Simulation summary

Formula; Space group; System; Method; Result
ordered Sc₀.₅Al₀.₅N; C2/m; +3% biaxial strain in the (001) plane, other dimensions held; DFT (PBEsol); "⟨d_NN⟩ 2.120 angstrom; shortest Sc–X distance (X in the first shell) 2.141 angstrom; distance from Sc to its farthest first-shell neighbor 2.265 angstrom"
Al₂Pt; Fm3̄m; on the lattice of PtIn2; DFT (PBE); "⟨d_NN⟩ 2.797 angstrom; Al-site bond length averaged over the 4 nearest neighbours 2.797 angstrom"